Computed values

| compound | system | method | remark | Zr 3d5/2 binding energy shift relative to the substrate peak [eV] |
|---|---|---|---|---|
| pristine (-111) facet of m-ZrO2 | surface Zr atom (bonded to 6 O, and to Br of the adsorbate; 1.1 Å below the adsorbate-free surface's top heavy atom) beside intact adsorbed HBr, 0.75 nm⁻² coverage | PBEsol ΔSCF on r2SCAN+rVV10 geometries | its lab check passed, but had no case like this; at best metastable, as a reacted form is lower; less sure for a transition metal in a compound | 0.17 |